DFT results

ZrSiC2 (space group #156) by DFT-PBE (remark: doubtful) → static relative permittivity 22.8